Simulation summary

## ZnTe (F-43m) with N on 1.56% of the Te sites (2.8×10²⁰ cm⁻³), periodic array of neutral dopants, at the undoped r2SCAN+rVV10 lattice, site symmetry -43m
r²SCAN results
remark: not checked against measurements
interatomic distance from N averaged over its first nearest neighbors (1NN): 1.983 Å
displacement Δr of N relative to the host lattice site: 0.00 Å
mean bond distance between the atom to be replaced and its first neighbours in the perfect host crystal: 2.633 Å